| Compound | Case | Method | Remark | Initial-state part of the Se 3d shift (relative to Se on Si's site at charge 0) [eV] |
|---|---|---|---|---|
| silicon | Pt-Se pair (Pt_Si–Se_Si), charge +2, atom: Se with 3 Si at 2.44 to 2.46 Å and 1 Pt at 2.52 Å, part of the defect | r2SCAN ΔSCF | such values missed their lab check, which had only other elements; one k-point can split like atoms by about 0.3 eV | 0.78 |